- wurtzite GaN (space group No. 186), interstitial Mo atom, charge +1, spin 1/2, about C3v symmetry, nucleus: Ga with 4 N at 1.93 to 1.95 Å, 3.78 Å from the atom with the most spin, mean of 3 alike: DD-PBE0 on HSE06 geometries (remark: the sign means little, as η is near 1) ⁶⁹Ga quadrupole coupling constant 2.32 MHz
- monoclinic Ga2O3, N-Li pair (N_O–Li_Ga), charge +1, spin 1, on the Ga site with 4 O at a mean 1.84 Å and the O site with 3 Ga at a mean 1.91 Å, about C1 symmetry, nucleus: Ga with 4 O at 1.83 to 1.85 Å, 3.99 Å from the atom with the most spin: HSE ⁶⁹Ga quadrupole coupling constant 16.8 MHz, asymmetry of the EFG tensor 0.66, spin density integrated over the atom's Voronoi cell 0.002 electrons, s-orbital spin population in the atom's PAW sphere 0.001 electrons, atomic p spin population ρp (PAW sphere) 0.002 electrons, Nd↑ − Nd↓ in the atom's PAW sphere 0.001 electrons